DFT results

When CsNa2PO4 (I-42m) is calculated with PET-MAD-S 1.6 (machine-learned potential), the average volume per atom is 16 Å^3/atom.
When Si3Ge5O16 (P1) is calculated with SevenNet-0 (machine-learned potential), the average volume per atom is 13 Å^3/atom.
When Ag7In (Pmmm) is calculated with vdW-DF3-opt2, the average volume per atom is 18 Å^3/atom.
When Fe10CoPd (C2/m) (+2% uniaxial strain along [010]) is calculated with EAM (force field), the average volume per atom is 12 Å^3/atom.
We ran DFT-HSE06 on Cs2CaZn2S4 (C2/m) and found that its average volume per atom is 27 Å^3/atom.
When TiW2Mo4Al (R3m) (+2% uniaxial strain along [0001]) is calculated with EAM (force field), the average volume per atom is 16 Å^3/atom.
We ran PET-MAD-S 1.6 (machine-learned potential) on Sc2Cu2Al2InSn (Cmmm) (+0.75% biaxial strain in the (100) plane) and found that its average volume per atom is 18 Å^3/atom.
We ran DFT-r2SCAN on AuBiTe (C2/c) and found that its average volume per atom is 30 Å^3/atom.
When PdNi3Au3In3 (P3m1) (-0.8% biaxial strain in the (0001) plane) is calculated with SOGGA11, the average volume per atom is 18 Å^3/atom.
When Mg2GeSiO6 (Cc) is calculated with DFT-PBEsol, the average volume per atom is 11 Å^3/atom.
We ran DFT (LDA) on TiSn3SSe7 (P3m1) and found that its average volume per atom is 23 Å^3/atom.
When MgPd2Ag (P4/mmm) is calculated with DFT-HSE06, the average volume per atom is 16 Å^3/atom.
When PdNi (Cmcm) (spins alternating (100) planes) is calculated with DFT-r2SCAN, the average volume per atom is 13 Å^3/atom.
We ran MACE-MPA-0 (machine-learned potential) on Rb2Ga2PbSn (P4mm) and found that its average volume per atom is 35 Å^3/atom.
When Na2ThP2 (P-3m1) is calculated with DFT-PBEsol, the average volume per atom is 24 Å^3/atom.
We ran DFT-PBEsol on Hf2ZrTiSi4 (Pm) (-3% uniaxial strain along [100]) and found that its average volume per atom is 16 Å^3/atom.